DFT results

- AlMoReO8 (P3m1): r2SCAN net magnetic moment 0.00 μB per atom